Calculated properties

At the RPBE ΔSCF on r2SCAN+rVV10 geometries level, a surface Ti atom (bonded to 6 Si, and to N, O and C of the adsorbate; level with the adsorbate-free surface's top heavy atom) beside reacted Co(CO)3(NO) (split into C3CoO3 (on Si and Ti), N (on Si and Ti) and O (on Si and Ti)) on clean C54 TiSi2(001) surface (coverage 0.64 per nm²) (remark: its lab check passed, but had no case like this; the thin slab distorts; the surface is metastable, as it has a lower form; its calibration, in a metal, may not carry over; other products may be lower) shows a Ti 2p3/2 core-level binding energy relative to E_F (calibrated against one experimental peak) of 454.07 eV.
According to r2SCAN ΔSCF on r2SCAN+rVV10 geometries, a surface Ti atom (bonded to H and 9 Ti, and to 2 O of the adsorbate; 0.1 Å below the adsorbate-free surface's top heavy atom) beside reacted HCOOH (split into CHO2 (on Ti) and H (on Ti)) on adsorbate-free Ti (0001) facet (coverage 0.84 per nm²) (remark: its lab check passed, but had no case like this; other products may be lower) has a Ti 2p3/2 core-level binding energy relative to E_F (calibrated against one experimental peak) of 453.90 eV, a Ti 2p3/2 binding energy shift relative to the substrate peak of 0.17 eV, a Ti 2p3/2 CLS in the initial-state approximation, relative to the substrate peak of 0.28 eV and a final-state term of ΔE_B(Ti 2p3/2) relative to the substrate peak of -0.11 eV.
At the HSE06 ΔSCF on r2SCAN+rVV10 geometries level, a Ti atom (bonded to 4 Cl, and to 2 F of the surface) of intact adsorbed TiCl4 on fluorinated m-HfO2(-111) at a coverage of 18.3 F atoms nm⁻² (coverage 0.76 per nm²) (remark: its lab check passed, but had no case like this; the surface is metastable, as it has a lower form; partly dissociated, with a bond stretched by over 18%; its calibration, in a metal, may not carry over; a bond of the surface opens; less sure for a transition metal in a compound) shows a Ti 2p3/2 core-level binding energy (CLBE, from the surface's pre-adsorption vacuum level, aligned to one measured peak) of 464.90 eV.
According to r2SCAN ΔSCF on r2SCAN+rVV10 geometries, a Ti atom (in Cl3Ti; bonded to 3 Cl, and to O and F of the surface) of reacted TiCl4 (split into Cl3Ti (on F, O and Zn) and Cl (on Zn)) on wurtzite ZnO(10-10) bearing 11.9 F per nm² after fluorination (coverage 0.75 per nm²) (remark: its lab check passed, but had no case like this; the surface is metastable, as it has a lower form; its calibration, in a metal, may not carry over; other products may be lower; less sure, as electrons probably drifted into a level that the hole pulls down; less sure for a transition metal in a compound) has a Ti 2p3/2 core-level binding energy (CLBE, from the surface's pre-adsorption vacuum level, aligned to one measured peak) of 464.89 eV.